Computed values

Mg2Ga2Te5 in P-3m1 / HSE06+D3 / lattice thermal conductivity along the a axis at 300 K from the Boltzmann transport equation with HSE06 4.23 W/(m·K) / lattice contribution to the thermal conductivity along b at 300 K (Boltzmann transport, HSE06 hybrid functional) 4.23 W/(m·K) / κ_L along c at 300 K (HSE06, phonon BTE) 1.10 W/(m·K) / four-phonon scattering fraction for heat-carrying phonons at 300 K (BTE, HSE06) 14.5 % / maximum directional lattice thermal conductivity κ_lat at T = 300 K (BTE with HSE06 force constants) 4.23 W/(m·K) / κ-weighted median phonon MFP (HSE06, BTE, 300 K) 20.5 nm